Q: What does CHGNet 0.3.0 (machine-learned potential) give for Si4C3Ge [Cm]?
A: The V/N is 13 Å³ per atom.

Q: What does MACE-MPA-0 (machine-learned potential) give for a vanadium dopant on a Zr site in AlZr [P-6m2] (substituted fraction x = 1/18)?
A: The ΔE_sub is 0.9 eV.

Q: What does PBE give for In3AlGaP5 [Cm]?
A: The V/N is 24 Å³ per atom.

Q: What does PBE give for CsKSnCl6 [F-43m]?
A: The VRH Poisson's ratio is 0.320, the vL (polycrystal) is 2.316 km s⁻¹, the S-wave velocity of the polycrystalline material is 1.193 km s⁻¹ and the Debye temperature (elastic) is 125.4 K.

Task: estimate the r2SCAN+D3(BJ) result for Se substituting for Te (site 1 of 8) in WMo3Te8 [Pm] (1 in 16).
Answer: N(E) within ~0.4 eV of EF 0.273 states/eV per atom

Task: estimate the PBEsol result for Li4ZnCdCl8 [F-43m].
Answer: CBM effective mass 0.40 m_e

Task: estimate the EAM (force field) result for FeCoPtNi [R3m] (remark: doubtful: the cell and its end members may not have kept one structure).
Answer: mixing energy relative to FeCo2Ni and FePt2Ni in the R3m structure -52.09 meV per atom

Q: What does BLYP give for a ZnGeN2(11-20) slab [R3m] (slab thickness = 8.1 Å)?
A: The calculated minimum direct band gap is 0.448 eV.
Measurements on ZnGeN2 (Pna21) find a band gap of 3.4 eV (vapor-liquid-solid grown, photoluminescence).

Q: What does LDA give for a monoclinic ZrO2(010) slab (slab thickness = 7.8 Å)?
A: The surface energy γ is 2.8 J m-2.
When ZrO2 (monoclinic, P21/c) is measured, the mean surface energy is 2.9 J/m² (surface enthalpy, hydrated surface, averaged over facets, calorimetry on nanoparticles).

Q: What does PBE give for a Ta2O5(010) slab [Pmmn] (slab thickness = 6.6 Å)?
A: The VBM depth below vacuum is 5.6 eV.

Task: estimate the PBEsol result for a WC-type TaC(11-20) slab [P-6m2] (slab thickness = 9.1 Å).
Answer: N(E) within ~0.2 eV of EF 0.551 states/eV per atom

Q: What does PBE give for Fe substituting for Al in Co2AlSi2 [P-3m1] (1 in 6)?
A: The ΔE_sub is 1.2 eV.